formula, symmetry, theory, result
Zr5Se8, "Cm, #8", r2SCAN+D4, mass density 5.83 g/cm^3; energy above the convex hull of competing phases 79 meV atom⁻¹; N(EF) 0.45 per eV per atom
Bi7Cu16NbO32, "C2, #5", r2SCAN+U, mass density 8.05 g/cm^3; energy above the convex hull of competing phases 42 meV atom⁻¹